| formula | system | method | remark | phonon thermal conductivity at 300 K with the defect's mass mismatch but unchanged force constants [W m⁻¹ K⁻¹] | phonon thermal conductivity at 300 K with defect-induced force-constant changes but no mass difference [W m⁻¹ K⁻¹] |
|---|---|---|---|---|---|
| corundum (Al$_2$O$_3$) | iron atom occupying an aluminum lattice site (Fe$_\text{Al}$), neutral charge state, spin moment 5 μ$_B$, defect density 1×10²⁰ cm⁻³, orientationally averaged | r2SCAN + T-matrix and Boltzmann transport | this method missed its lab check; leaves out scattering by the defect's spin or reorientation | 36.4 | 38.1 |